First-principles data

Compound & Symmetry & System & Functional & Remark & Result \\
\hline
rhombohedral Hf8C5N3 & No. 166 & V_C⁰ (site 2 of 3), periodic cell with 32 atoms & r²SCAN & - & mean density of states in a window of roughly ±0.4 eV centred on EF 0.213 states/eV per atom \\
orthorhombic Ba3In2Sn3 & No. 63 & - & v2-sregTM & - & mean density of states in a window of roughly ±0.4 eV centred on EF 0.413 states/eV per atom \\
monoclinic Ba5Sr2Ca5 & No. 12 & La_Sr, 1 of 6 replaced & PBEsol & - & mean density of states in a window of roughly ±0.4 eV centred on EF 1.425 states/eV per atom \\
cubic Pt7Ge & No. 225 & Pt_Ge⁰, periodic cell with 32 atoms & MS1 & - & mean density of states in a window of roughly ±0.4 eV centred on EF 1.148 states/eV per atom \\
tetragonal Zr5Ag & No. 123 & - & r²SCAN & - & mean density of states in a window of roughly ±0.4 eV centred on EF 1.035 states/eV per atom \\
orthorhombic PuBr3 & No. 63 & - & r2SCAN-L & doubtful & mean density of states in a window of roughly ±0.4 eV centred on EF 0.852 states/eV per atom; spin polarisation of the electronic states near the Fermi level 100 % \\
hexagonal Hf5Ir3 & No. 193 & Au_Ir, 8.33% Au doping & r²SCAN & - & mean density of states in a window of roughly ±0.4 eV centred on EF 0.814 states/eV per atom \\
tetragonal HfNi2Si2 & No. 139 & - & rMS-RPBEl & - & mean density of states in a window of roughly ±0.4 eV centred on EF 0.543 states/eV per atom \\
rhombohedral Ni6ZnGa8 & No. 148 & - & PBEsol+SOC & - & mean density of states in a window of roughly ±0.4 eV centred on EF 0.317 states/eV per atom \\
tetragonal Nb3Au2 & No. 139 & - & vdW-DF-cx & - & mean density of states in a window of roughly ±0.4 eV centred on EF 0.652 states/eV per atom \\
rhombohedral Ta2NbCo9 & No. 166 & - & HSEsol & - & mean density of states in a window of roughly ±0.4 eV centred on EF 0.429 states/eV per atom \\
triclinic PtTa2Te6 & No. 2 & - & r2SCAN+D3(BJ) & - & mean density of states in a window of roughly ±0.4 eV centred on EF 0.484 states/eV per atom \\
tetragonal BaNb7O9 & No. 123 & Ag_Nb (site 3 of 3), 7.14% Ag doping & r²SCAN & - & mean density of states in a window of roughly ±0.4 eV centred on EF 0.291 states/eV per atom \\
hexagonal Pt5Al & No. 189 & - & HSE06 & - & mean density of states in a window of roughly ±0.4 eV centred on EF 0.693 states/eV per atom \\
monoclinic Cu3Si & No. 12 & - & LDA & - & mean density of states in a window of roughly ±0.4 eV centred on EF 0.305 states/eV per atom \\
rhombohedral PdRuF6 & No. 148 & Cr_Ru, 1 of 4 replaced & PBEsol & - & mean density of states in a window of roughly ±0.4 eV centred on EF 0.573 states/eV per atom; spin polarisation of the electronic states near the Fermi level -27.99 %; total magnetization of the cell 1.392 μ_B; maximum local spin moment 1.915 μ_B \\
monoclinic ordered Ge0.5Si3Sn0.5C3 & No. 8 & - & optB88-vdW & - & mean density of states in a window of roughly ±0.4 eV centred on EF 0.072 states/eV per atom \\
Sr4MgZn3 & Pmm2 & neutral Mg-on-Sr antisite (next to 7 Zn), 32-atom cell & r2SCAN+rVV10 & - & mean density of states in a window of roughly ±0.4 eV centred on EF 0.800 states/eV per atom \\
rhombohedral ordered Hf0.5Zr0.5Ge & No. 166 & V_Hf⁰, periodic cell with 52 atoms & HSE03 & - & mean density of states in a window of roughly ±0.4 eV centred on EF 0.279 states/eV per atom \\
monoclinic Pd5Sn2 & No. 15 & Bi_Sn, 1 of 8 replaced & HSE06 & - & mean density of states in a window of roughly ±0.4 eV centred on EF 0.290 states/eV per atom \\
monoclinic Ti3NbCo8 & No. 8 & Zr_Ti (next to 12 Co and 4 Ti), 1 of 9 replaced & r²SCAN & - & mean density of states in a window of roughly ±0.4 eV centred on EF 1.325 states/eV per atom \\
TaW2SnS8 & - & P_S (next to 3 W) in a sheet, 1 of 32 replaced & PBEsol & - & mean density of states in a window of roughly ±0.4 eV centred on EF 0.307 states/eV per atom \\
rhombohedral CoSe & No. 160 & P_Se, 1 of 15 replaced & r²SCAN & - & mean density of states in a window of roughly ±0.4 eV centred on EF 0.674 states/eV per atom \\
monoclinic Co2Hf3Ge4 & No. 12 & - & r2SCAN+rVV10 & doubtful: a missing or small moment may come from starting with too little spin, or none & mean density of states in a window of roughly ±0.4 eV centred on EF 0.531 states/eV per atom \\
tetragonal TaFePd14 & No. 123 & Pt_Pd (site 4 of 5), 1 of 28 replaced & HSE06 & - & mean density of states in a window of roughly ±0.4 eV centred on EF 0.521 states/eV per atom; spin polarisation of the electronic states near the Fermi level -29.91 %; total magnetization of the cell 10.47 μ_B; maximum local spin moment 3.856 μ_B \\
monoclinic Sr3YAu4Al4 & No. 6 & - & PBEsol & - & mean density of states in a window of roughly ±0.4 eV centred on EF 0.544 states/eV per atom; mixing enthalpy with respect to Pnma SrAuAl and Pnma YAuAl 24.67 meV/atom \\
monoclinic TaMo4Si3 & No. 15 & Mo_Si⁰ (next to 8 Mo and 2 Si), periodic cell with 32 atoms & PBEsol & - & mean density of states in a window of roughly ±0.4 eV centred on EF 0.659 states/eV per atom \\
TaW4Mo3 & Pmmm & neutral Mo-on-Ta antisite, 32-atom cell & HSE12s & - & mean density of states in a window of roughly ±0.4 eV centred on EF 0.345 states/eV per atom \\
IrRh2Ni2Al5 & R3m & Si substituting for Al (next to 1 Ir, 1 Ni and 6 Rh), 20% Si & OFR2 & - & mean density of states in a window of roughly ±0.4 eV centred on EF 0.357 states/eV per atom \\
tetragonal PdPtGe & No. 119 & Co_Pt, 25% Co doping & r2SCAN+rVV10 & - & mean density of states in a window of roughly ±0.4 eV centred on EF 0.361 states/eV per atom \\
orthorhombic ordered CaPd2Ge1.5Si0.5 & No. 21 & - & r2SCAN+SOC & - & mean density of states in a window of roughly ±0.4 eV centred on EF 0.430 states/eV per atom \\
Ca2PdAl3 & R-3m & In substituting for Al, 1 in 12 & HSE06 & - & mean density of states in a window of roughly ±0.4 eV centred on EF 0.395 states/eV per atom \\